Computed values

PBE0-D3(BJ) on r²SCAN+rVV10 geometries run on B/P co-doped amorphous silica (3 B and 2 P per 14 Si, Si28B6P4O75 supercell), reaction Si-O + H2 → Si-H + H-O of one molecule with one Si-O bond, one scissile bond of 1.61 Å selected for a low-lying transition state, with 4 O around the target Si and 2 Si around the leaving O, whose other bond is at 149° to it (remark: the glass is a bond-switching model) finished: calculated zone-centre energy gap of the cell prior to the molecule's arrival = 7.63 eV, calculated Γ–Γ gap of the periodic cell at the reactant-complex geometry = 7.67 eV, calculated Γ-point band gap of the cell at the transition state = 6.71 eV, calculated band gap Eg of the simulation cell (Γ point, product) = 7.70 eV
PBE0-D3(BJ) on r²SCAN+rVV10 geometries run on amorphous phase of ZrO2, reaction Zr-O + H2O → Zr-OH + H-O of one molecule with one Zr-O bond, attack at the Zr of one ZrO7 unit, 2.02 Å bond taken as typical, leaving O shared by 3 Zr at 107° and 145° to this bond (remark: a learned potential made the glass) finished: calculated zone-centre energy gap of the cell prior to the molecule's arrival = 5.95 eV, calculated Γ–Γ gap of the periodic cell at the reactant-complex geometry = 5.91 eV